With HSE06 on r2SCAN geometries, we obtain for a Ga atom (bonded to 4 O; 3.18 Å from the defect) at interstitial H (charge -1; as a hydroxyl; nearest metals Zn at 2.1 Å, Ga at 2.3 Å, Ga at 2.5 Å, In at 2.9 Å and In at 3.2 Å) in a-InGaZnO<sub>4</sub> cooled at a rate of 270 × 10¹² K/s (remark: such values missed their lab check; a learned potential made the glass; metals trap two of the electrons, and in HSE06 such forms are almost never as stable as charge +1; includes a lasting rearrangement of the glass) a ⁷¹Ga quadrupolar coupling constant C_Q of 21.2 MHz.
With HSE06 hybrid DFT, we obtain for a-In-Zn-O (In:Zn = 2:1) containing an H_i defect (realization no. 4 of the 168-atom cell) (remark: a learned potential made the glass; the activation energy is too high, to judge by measurements) an activation energy for long-range migration out of the deepest trap site, charge +1 of 1.40 eV.
With HSE06 ΔSCF on r2SCAN geometries, we obtain for an In atom (with a share of the trapped electrons; neighbours O at 2.18, 2.19, 2.20 and 2.25 Å; nearest metal In at 3.04 Å; 2.29 Å from the defect) at interstitial H (charge -1; as a hydroxyl; nearest metals In at 2.3 Å, In at 2.6 Å, In at 2.7 Å, In at 2.8 Å and In at 3.0 Å) in am-In<sub>2</sub>O<sub>3</sub> (remark: not checked against measurements; a learned potential made the glass; it may ionize in a larger cell; metals trap two of the electrons, and in HSE06 such forms are almost never as stable as charge +1; includes a lasting rearrangement of the glass; without the cell's charged background, about 0.2 eV higher per unit of positive charge) an In 3d core-level shift (CLS) from the mean In binding energy in the pristine film of 0.01 eV.
With ωB97M-V//r2SCAN+rVV10, we obtain for the etch reaction GaF3(s) + 2 HNMe2(g) → GaF(NMe2)2(g) + 2 HF(g) of bulk GaF<sub>3</sub> crystal (space group R-3c) (remark: only r2SCAN+rVV10 has a lab check's verdict) an energy of the overall reaction per atom removed of 3.47 eV.
With LAK on r2SCAN geometries, we obtain for a Ga atom (neighbours O at 1.87, 1.91, 2.01 and 2.17 Å; nearest metal Ga at 2.73 Å; 1.85 Å from the defect) with the most spin in its sphere at an O vacancy holding one H (charge 0; as H on metal; the missing O was bonded to 3 Ga and 1 Zn; nearest metals Ga at 1.6 Å, Ga at 1.9 Å, Ga at 2.3 Å, Zn at 2.7 Å and Ga at 3.4 Å) in amorphous Ga-Zn mixed oxide with a molar Ga-to-Zn ratio of 5:1 (remark: a learned potential made the glass; this form is never the stable one in HSE06) a s contribution to the local spin moment in the PAW sphere of 0.113 electrons, a spin-up minus spin-down p occupancy of the atom's PAW sphere of 0.103 electrons and a d component of the site-projected spin magnetisation (PAW sphere) of 0.008 electrons.
Calculations on the half-reaction [PtCl3(OH)2(H2O)]⁻(aq) + 2 H⁺(aq) + 2 e⁻ → [PtCl3(H2O)]⁻(aq) + 2 H2O with ωB97M-V/SMD//B3LYP-D4 with 12 explicit outer waters (remark: the method's mean absolute error on like measurements is 0.19 V; a species may have a lower form) yield a standard reduction potential vs. SHE of 1.20 V.
Calculations on a-In-Ga-O (In:Ga = 1:1) containing an H_i defect (realization no. 3 of the 180-atom cell) with HSE06 + transition-state theory with r2SCAN prefactors (remark: a learned potential made the glass; the activation energy is too high, to judge by measurements) yield an Arrhenius activation energy of the defect diffusivity (q = +1, 100–400 °C) of 1.45 eV and a log10 of the frequency factor D<sub>0</sub> for diffusion in cm²/s, charge +1, 100–400 °C of -0.6.
With r2SCAN meta-GGA, we obtain for Sn diffusion via vacancies in cubic ruthenium monoaluminide (RuAl) (space group Pm-3m) (substitutional on the Ru site, paired with V_Ru) a net Bader charge of the Sn atom in the transition state of -0.46 e, a local magnetic moment on Sn in the transition state of 0.0 μ_B, a transition-state relaxation volume of 11.1 Å³, a shortest Sn-Al interatomic distance at the saddle point of 2.78 Å and a shortest Sn-Ru interatomic distance at the saddle point of 2.83 Å.
Calculations on a Ga dangling bond back-bonded to three N atoms near the interface of Si<sub>3</sub>N<sub>4</sub> on the polar faces of Al<sub>0.25</sub>Ga<sub>0.75</sub>N (0.6 Å into the Al0.25Ga0.75N from interface 1, the metal face, (0001), of Al0.25Ga0.75N against Si3N4, total charge +1, reaction: Ga-H + H on an anion → bare Ga + H2) with r2SCAN + harmonic transition-state theory (remark: one path at one site in one model; only H's modes are counted; no tunnelling; not checked against measurements) yield a k<sub>H</sub>/k<sub>D</sub> for the forward reaction at 125 °C of 3.4, a k<sub>H</sub>/k<sub>D</sub> for the forward reaction at 400 °C of 2.2, a H/D KIE for the reverse step at 125 °C of 2.0 and a H/D KIE for the reverse step at 400 °C of 1.9.
With ωB97M-V//ωB97X-D3(BJ), we obtain for dissociative electron ionisation of an isolated MoO<sub>2</sub>Cl<sub>2</sub>(AsH<sub>3</sub>) molecule into MoOCl<sub>2</sub>(AsH<sub>3</sub>)⁺, atomic oxygen and 2 outgoing electrons (remark: not checked against measurements) an E<sub>th</sub> (thermochemical, 0 K) of 12.84 eV.
With harmonic transition-state theory on optB88-vdW//rev-vdW-DF2, we obtain for cleavage of nitrogen from surface-bound HCN, with CH and N both staying adsorbed, on Mo<sub>5</sub>Si<sub>3</sub>(110) terminated by silicon (remark: the same calculation in rev-vdW-DF2 missed its lab check on barriers) a log10 k<sub>f</sub>(200 °C) in s⁻¹ of 4.3, a log10 k<sub>f</sub>(300 °C) in s⁻¹ of 5.8, a log10 k<sub>f</sub>(400 °C) in s⁻¹ of 6.9, a log₁₀(k_−1/s⁻¹), reverse step, per site with θ = 1 for each reacting adsorbate, T = 300 °C of -1.1 and a log10 of the reactive sticking probability at 300 °C of 0.0.
With HSE06 on r2SCAN+rVV10 geometries, we obtain for orthorhombic antipolar Hf<sub>0.5</sub>Zr<sub>0.5</sub>O<sub>2</sub> (space group No. 61, Pbca) containing calcium on 6.25% and tungsten on 6.25% of its cation sites (zero stress, one Hf<sub>14</sub>Zr<sub>14</sub>Ca<sub>2</sub>W<sub>2</sub>O<sub>64</sub> special quasirandom structure (SQS)) (remark: not checked against measurements) a calculated band gap (counting any defect levels) of 3.95 eV.
With r2SCAN meta-GGA, we obtain for N on Si's site next to interstitial Ni in diamond cubic Si (space group Fd-3m) (in its lowest form at each charge) a lowest principal value of the elastic dipole tensor for q = +1, E<sub>F</sub> = E<sub>VBM</sub> (positive = expansive) of -11.9 eV, an elastic dipole tensor, middle principal component, q = +1, E<sub>F</sub> at VBM, positive if the defect expands the lattice of -11.4 eV and a maximum principal elastic dipole, charge +1, E<sub>F</sub> − E<sub>VBM</sub> = 0 (positive for expansion) of 0.6 eV.
With HISS, we obtain for a-In-Zn-O (In:Zn = 1:1) containing an O_i defect (peroxide when q = 0, with d(O–In) = 2.16, 2.16 Å for one O, d(O–Zn) = 2.01 Å and d(O–In) = 2.23 Å for the other) (remark: a learned potential made the glass; not checked against measurements, and a related check on crystals missed; one site in one model) a transition level ε(0/2-) measured down from the CBM of 0.84 eV and a transition level ε(0/2-) measured from the VBM of 2.13 eV.
Calculations on the gas-phase reaction TiF4 + H2 → TiHF3 + HF with ωB97M(2)//PBE0-D3(BJ) (remark: not checked against measurements; the saddle lies below the separated products) yield a ΔH^‡ at 298 K for one step, referenced to isolated reactants of 183.3 kJ/mol.
With r2SCAN meta-GGA, we obtain for the vacancy-vacancy pair (V<sub>O</sub>–V<sub>O</sub>) in bromellite (beryllium monoxide) (net charge +2 e) (remark: the vacancy's electrons may be shared out unevenly) an average Bader charge of 2 O atoms 3.5 Å from the defect center of -1.73 e and an O Bader charge (one atom, 3.9 Å from the defect center) of -1.72 e.
With ωB97M-V//ωB97X-D3(BJ), we obtain for gaseous CF3I (name: trifluoroiodomethane) an I-centred 5p character of the orbital holding the additional electron in the structurally relaxed anion of 62 %, a C-centred 2s character of the orbital holding the additional electron in the structurally relaxed anion of 13 %, a C-centred 2p character of the orbital holding the additional electron in the structurally relaxed anion of 12 %, a F-centred 2p character of the orbital holding the additional electron in the structurally relaxed anion of 8 %, a fraction of the excess-electron orbital not spanned by the occupied free-atom shells at the anion equilibrium geometry of 5 % and a root-mean-square radius of the excess electron's orbital at the optimized anion geometry of 2.0 Å.
With LC-ωPBE-D3(BJ)/SMD//B3LYP-D4, we obtain for Hf–N bond cleavage in Hf(OH)<sub>3</sub>-NH<sub>2</sub> (a cluster model of an oxidized hafnium nitride surface) by OH⁻ in aqueous solution (extra explicit H2O: 3, etchant: 1 mol/L, reaction type: hydrolysis) (remark: this method missed its lab check; the metal has fewer neighbors than in many solids, so may react far more easily than its film; the metal may hold too few waters; ωB97M-V's barriers on metals are below measured ones) a ΔG‡ at 25 °C (maximum rise in G from the reactants or any prior minimum) of 49.5 kJ/mol and a per-bond log10 TST rate (rate in s⁻¹) for 1 M etchant at T = 25 °C of 4.1.
Calculations on Si on the Al site at the coincidence interface between RhAl(110) and O-terminated α-quartz SiO<sub>2</sub>(0001) (substitutional solute on the Al sublattice at 0.8 Å from the interfacial plane, 1.25 nm² per solute, 10:6 supercell matching, rotation 0°, in-plane strain in SiO<sub>2</sub> of 0.9% and -1.1%) with r2SCAN meta-GGA (remark: not checked against measurements; an idealized interface, with no sites tried inside the SiO2; the partner has distorted) yield an energy of the segregated solute minus that of the solute on a substitutional site in bulk RhAl of -0.78 eV.
With ωB97X-D3(BJ), we obtain for gaseous AuCl2⁻ (singlet, anion of: gold dichloride) a harm. freq. (mode 1/4, ascending) of 102 cm^-1, a harm. freq. (mode 2/4, ascending) of 103 cm^-1, a harm. freq. (mode 3/4, ascending) of 318 cm^-1 and a harm. freq. (mode 4/4, ascending) of 342 cm^-1.
Calculations on the Σ7 (321)[-111] symmetric tilt grain boundary in fcc Al (pulled along its normal at 0 K with the lateral lattice held, 52-site bicrystal 4.9 Å across at its narrowest with boundaries 14 Å apart, 450 eV cutoff, strain counted from the clean bicrystal's length) with r2SCAN meta-GGA yield a distance between the Al-Al neighbours that the load stretches most (at 0% strain) of 2.94 Å and a radius of the largest empty sphere between nuclei at 0% strain of 2.2 Å.
Calculations on the reaction [C4H10O3P]* + Mo(cht)(CO)3 → [C4H10O3P]Mo(cht)(CO)2* + CO (Mo(cht)(CO)3 = tricarbonyl(cycloheptatriene)molybdenum) at a full inhibitor layer of butylphosphonic acid (bound by BuPO3H2 + OH* → PC4H10O3* + H2O; 5.4 per nm²), less one molecule per cell, on a-Al<sub>2</sub>O<sub>3</sub> slab with 7.2 surface OH per nm² (simulation cell cross-section 1.11 nm²) with r2SCAN+rVV10 (remark: an unconfirmed saddle; one patch of a glass that a learned potential made; the reference layer relaxed to a lower form; the slab has a lower form) yield a Mo–O distance of the forming or breaking bond in the activated complex of 2.58 Å and a Mo–C distance of the forming or breaking bond in the activated complex of 2.74 Å.
Calculations on wurtzite Al<sub>0.67</sub>Sc<sub>0.33</sub>N co-doped with 2.08% C and 2.08% O on the anion sublattice (fully relaxed, single Al<sub>32</sub>Sc<sub>16</sub>CN<sub>46</sub>O SQS, single domain) with DFT (PBEsol) (remark: not checked against measurements) yield a piezoelectric modulus e<sub>33</sub> of 2.71 C/m², a piezoelectric modulus e<sub>31</sub> of -0.78 C/m², a piezoelectric modulus e<sub>15</sub> of -0.25 C/m² and a substrate-clamped piezoelectric coefficient (e<sub>31</sub>,f) of -2.69 C/m².
Calculations on structurally amorphous CoSi (rapidly cooled from the liquid state) with DFT (PBEsol) (remark: a learned potential made the glass) yield a density of states at the Fermi energy N(E<sub>F</sub>) of 0.56 states/(eV atom) and an energy above the P213 crystal of 0.273 eV/atom.
Calculations on the reaction N-H* + Ru(dmpd)2 → N-Ru(dmpd)* + Hdmpd (Ru(dmpd)2 = bis(2,4-dimethylpentadienyl)ruthenium) at a full inhibitor layer of acetylacetone (enol) (bound by Hacac + NH2* → C5H7O2* + NH3; 3.4 per nm²), less one molecule per cell, on amorphous Si3N4 with 4.3 NH2 and 4.3 NH per nm² (1.16 nm² cell) with rev-vdW-DF2//r2SCAN+rVV10 (remark: not checked against measurements; a higher saddle may lie on the way; its edge-sharing tetrahedra may be unusually reactive; one patch of a glass that a learned potential made; the slab has a lower form) yield a TS energy relative to separated reactants of 1.95 eV, an energy barrier with respect to the adsorbed state of 2.75 eV and a transition-state destabilization by the inhibitor (positive if raised), inhibited minus uninhibited surface at their respective best sites of 1.57 eV.
Calculations on the reaction HfH* + F* + SiH4(g) → HfH2* + SiH3F(g) at a top Hf atom (originally bonded to 6 F) on amorphous HfF<sub>4</sub> (a-HfF<sub>4</sub>) (1.39 nm^2 surface supercell) with HSE06-D3(BJ)//r2SCAN+rVV10 (remark: not checked against measurements; one site of one small amorphous model) yield a ligand uptake energy (negative = exothermic) of 0.56 eV.
With r2SCAN + defect scattering theory, we obtain for monoclinic CuAl (space group C2/m) (lattice parameter β = 125 deg) (remark: not checked against measurements; this defect holds the excess only above a site fraction of about 6e-04 at 400 °C) a dilute-limit residual resistivity increase per at.% of excess Al, off-stoichiometry accommodated by Al antisites on the Cu 2a sublattice of 3.00 micro-ohm cm.
Calculations on an In atom (bonded to 6 O; 3.69 Å from the defect) at interstitial H (charge -1; as H on metal; nearest metals Ga at 1.6 Å, In at 2.1 Å, Ga at 2.9 Å, Ga at 3.3 Å and Ga at 3.7 Å) in a-In–Ga–Zn–O with cation ratio In:Ga:Zn = 2:1:1 with LAK on r2SCAN geometries (remark: such values missed their lab check, which had only other elements; a learned potential made the glass; usually not the lowest form at this charge; includes a lasting rearrangement of the glass; the sign means little, as η is near 1) yield a QCC C_Q for In-115 of 72 MHz.
Calculations on rutile TiO2 ((110) film clamped to the lattice of WO2, space group Imma, the ideal rutile cell's axes a ≤ b) with DFT (PBEsol) (remark: the same calculation in r2SCAN+rVV10 missed its lab check; r2SCAN+rVV10 missed a lab check of how strain shifts anatase's soft mode; undoped rutile TiO2 comes out much too soft) yield a frequency of the soft mode polarized along a of 174 cm^-1, a frequency of the soft mode polarized along b of 174 cm^-1, a soft-mode frequency ω<sub>s</sub> in the c direction of 104 cm^-1, an a-axis soft-mode contribution normalized to the a-axis ionic dielectric constant of 0.64, a b-axis soft-mode contribution normalized to the b-axis ionic dielectric constant of 0.64 and a soft-mode share of the c-axis lattice permittivity of 0.10.
With r2SCAN on HSE06 geometries, we obtain for Cl on C's site in 4H-SiC (space group P63mc) (4H polytype, charge +2, spin 1/2, on the hexagonal site of C, about Cs symmetry, nucleus: Si with 4 C at 1.87 to 1.90 Å, 3.15 Å from the atom with the most spin, mean of 2 alike) (remark: the isotropic part lacks core polarization) a Si-29 contact hyperfine constant of -21.6 MHz and an axial spin-dipolar term b of the ²⁹Si A-tensor (A∥ = a<sub>iso</sub> + 2b) of -1.51 MHz.
Calculations on the polar Pca2₁ phase of Hf<sub>0.5</sub>Zr<sub>0.5</sub>O<sub>2</sub> with 6.25 cat.% Y and F on 3.12% of anion sites (zero stress, one Hf<sub>15</sub>Zr<sub>15</sub>Y<sub>2</sub>O<sub>62</sub>F<sub>2</sub> special quasirandom structure (SQS)) with r2SCAN+rVV10 (remark: not checked against measurements) yield an orientationally averaged ε<sub>∞</sub> of 4.78.
With r2SCAN+rVV10 on rescaled rev-vdW-DF2 geometries, we obtain for Ag in place of one Si atom 3.1 Å below the Ni-terminated δ-Ni2Si(100) surface (axes b < a < c) (remark: the same calculation in rev-vdW-DF2 missed its lab check on pure metals; the clean slab may be magnetic) a substitution energy of Ag for Si relative to bulk Ag and bulk Si of 3.16 eV.